Simulation summary

compound	symmetry	system	theory	remark	result
an extra Na atom in amorphous SiO2 with one OH group to six Si	-	charge +1, mean over cells' lowest sites	DFT-r2SCAN	the glass is a bond-switching model	Bader charge of Na 0.91 e; net spin moment 0 μB
additional sodium atom in the amorphous Ta75Si25 matrix	-	starting positions at the largest voids, after relaxation, mean over sites	DFT-r2SCAN	a learned potential made the glass	Bader charge of Na (at rest) 0.70 e; Bader volume of Na (at rest) 6.7 Å³; magnetic moment of Na (at rest) 0.0 μB; distance from Na to its nearest atom (at rest) 2.54 Å
additional sodium atom in the amorphous ZrSiO4 matrix	-	charge: +1, configurational average over supercells	DFT-r2SCAN	a learned potential made the glass	Bader charge of Na (at the start of migration) 0.91 e; net spin moment (at the start of migration) 0 μB; distance from Na to its nearest atom (at the start of migration) 2.25 Å; strain energy of the glass (at the start of migration) 0.39 eV
an extra Na atom in amorphous SiO2	-	charge +1, mean over cells	DFT-r2SCAN	a learned potential made the glass	Bader charge of Na (at the start of migration) 0.92 e; net spin moment (at the start of migration) 0 μB; distance from Na to its nearest atom (at the start of migration) 2.41 Å; strain energy of the glass (at the start of migration) 0.35 eV
SiC (silicon carbide)	F-43m, No. 216	Na interstitial at the (111) ISF, charge state +1	r2SCAN (VASP)	-	Bader charge of Na (on the lowest site in the fault) 0.7 e; shortest Na-C distance (on the lowest site in the fault) 2.089 Å; Bader charge of Na (far from the fault) 0.7 e; shortest Na-C distance (far from the fault) 1.988 Å
additional sodium atom in the amorphous Al2SiO5 matrix	-	charge: +1, configurational average over supercells	DFT-r2SCAN	a learned potential made the glass	Bader charge of Na (at the start of migration) 0.90 e; net spin moment (at the start of migration) 0 μB; distance from Na to its nearest atom (at the start of migration) 2.27 Å; strain energy of the glass (at the start of migration) 0.41 eV
interstitial Na atom in organosilicate glass (SiCOH) with one methyl per three Si atoms	-	charge 0 e, most stable site in each amorphous cell, cell-averaged	DFT-r2SCAN	the glass is a bond-switching model	Bader charge of Na 0.42 e; net spin moment 1 μB
additional sodium atom in the amorphous MgAl2O4 matrix	-	charge: +1, configurational average over supercells	DFT-r2SCAN	a learned potential made the glass	Bader charge of Na (at the transition state of migration) 0.84 e; net spin moment (at the transition state of migration) 0 μB; distance from Na to its nearest atom (at the transition state of migration) 2.07 Å; strain energy of the glass (at the transition state of migration) 1.81 eV
additional sodium atom in the amorphous LaAlO3 matrix	-	charge: +1, configurational average over supercells	DFT-r2SCAN	a learned potential made the glass	Bader charge of Na (at the transition state of migration) 0.84 e; net spin moment (at the transition state of migration) 0 μB; distance from Na to its nearest atom (at the transition state of migration) 2.04 Å; strain energy of the glass (at the transition state of migration) 1.85 eV
additional sodium atom in the amorphous AlN matrix	-	charge +1 e, most stable site in each amorphous cell, cell-averaged	DFT-r2SCAN	a learned potential made the glass	Bader charge of Na 0.83 e; net spin moment 0 μB
an extra Na atom in amorphous ZnSnO3	-	charge +1, mean over cells	DFT-r2SCAN	a learned potential made the glass	Bader charge of Na (at the start of migration) 0.87 e; net spin moment (at the start of migration) 0 μB; distance from Na to its nearest atom (at the start of migration) 2.21 Å; strain energy of the glass (at the start of migration) 0.63 eV
interstitial Na in p-OSG (SiCOH), CH3/Si = 2/3	-	charge: +1, configurational average over supercells	DFT-r2SCAN	the glass is a bond-switching model	Bader charge of Na (at the start of migration) 0.91 e; net spin moment (at the start of migration) 0 μB; distance from Na to its nearest atom (at the start of migration) 2.34 Å; strain energy of the glass (at the start of migration) 0.53 eV
amorphous BN (sp²-bonded) containing one interstitial Na atom	-	charge: +1, configurational average over supercells	DFT-r2SCAN	the glass is a bond-switching model	Bader charge of Na (at the transition state of migration) 0.86 e; net spin moment (at the transition state of migration) 0 μB; distance from Na to its nearest atom (at the transition state of migration) 2.25 Å; strain energy of the glass (at the transition state of migration) -1.04 eV
one Na atom on free-standing monolayer GaSe with one Se vacancy in the upper face	-	where it lands from above	r2SCAN+rVV10	-	Bader charge of Na 0.89 e; Hirshfeld moment of Na 0.01 μB; net spin moment 1 μB; shortest Na-Se distance 2.97 Å; shortest Na-Ga distance 3.18 Å
ZnTe (zinc telluride)	F-43m, No. 216	Na interstitial at the (111) ISF, charge state +1	DFT-r2SCAN	-	Bader charge of Na (on the lowest site in the fault) 0.83 e; distance from Na to its nearest atom (on the lowest site in the fault) 2.904 Å; Bader charge of Na (far from the fault) 0.82 e; distance from Na to its nearest atom (far from the fault) 2.83 Å
additional sodium atom in the amorphous Ta36Si14N50 matrix	-	starting positions at the largest voids, after relaxation, mean over sites	DFT-r2SCAN	a learned potential made the glass	Bader charge of Na (at rest) 0.83 e; Bader volume of Na (at rest) 7.2 Å³; magnetic moment of Na (at rest) 0.0 μB; distance from Na to its nearest atom (at rest) 2.23 Å
additional sodium atom in the amorphous Ta2O5 matrix	-	charge +1 e, most stable site in each amorphous cell, cell-averaged	DFT-r2SCAN	a learned potential made the glass	Bader charge of Na 0.90 e; net spin moment 0 μB
an extra Na atom in amorphous SiBCN with 8% H	-	charge +1, mean over cells	DFT-r2SCAN	the glass is a bond-switching model; the guest binds to a flaw of the glass in some cells	Bader charge of Na (at the start of migration) 0.89 e; net spin moment (at the start of migration) 0 μB; distance from Na to its nearest atom (at the start of migration) 2.41 Å; strain energy of the glass (at the start of migration) -0.24 eV
one sodium atom on an unsupported 1T-phase TiS2 monolayer with one sulfur vacancy on the upper side	-	adsorbed from above	r2SCAN+rVV10	-	Bader charge of Na 0.90 e; Hirshfeld moment of Na 0.00 μB; net spin moment 3 μB; shortest Na-S distance 2.70 Å
additional sodium atom in the amorphous Ru50Ta50 matrix	-	starting positions at the largest voids, after relaxation, mean over sites	DFT-r2SCAN	a learned potential made the glass	Bader charge of Na (at the easiest hop's saddle) 0.71 e; Bader volume of Na (at the easiest hop's saddle) 6.9 Å³; magnetic moment of Na (at the easiest hop's saddle) 0.0 μB; distance from Na to its nearest atom (at the easiest hop's saddle) 2.48 Å
BN (boron nitride)	F-43m, No. 216	interstitial Na atom at a coherent twin interface on the (111) plane, ortho-twin, in the +1 charge state	DFT-r2SCAN	-	Bader charge of Na (on the lowest site in the fault) 0.76 e; distance from Na to its nearest atom (on the lowest site in the fault) 1.825 Å; Bader charge of Na (far from the fault) 0.75 e; distance from Na to its nearest atom (far from the fault) 1.786 Å
one Na atom on substrate-free monolayer 1H-WSe2 with an isolated O_Se point defect in the top Se sublayer	-	adsorbed state for incidence from below	r2SCAN+rVV10	-	Bader charge of Na 0.90 e; shortest Na-Se distance 2.85 Å
AlN	P63mc	interstitial Na at the prismatic stacking fault on (11-20), with a shift of 1/2[1-101], charge +1	DFT-r2SCAN	-	Bader charge of Na (on the lowest site in the fault) 0.80 e; distance from Na to its nearest atom (on the lowest site in the fault) 2.241 Å; Bader charge of Na (far from the fault) 0.76 e; distance from Na to its nearest atom (far from the fault) 2.1 Å
bixbyite In2O3	Ia-3	Na on In's site, charge 0, on the In site with 6 O at 2.13 to 2.23 Å, atom: Na with 6 O at 2.22 to 2.31 Å, part of the defect	DFT-r2SCAN	-	Bader charge of Na (ground state) 0.85 e